Simulation summary

Formula, Case, Theory, Remark, ⁷¹Ga quadrupole coupling C_Q (eQV_zz/h) [MHz]
low-density amorphous InGaZnO4 (5.53 g/cm³), "Ga atom (bonded to 4 O at 1.79 to 1.89 Å), defect-free, quenched sample 5", LAK on r2SCAN geometries, such values missed their lab check; a learned potential made the glass, -17.8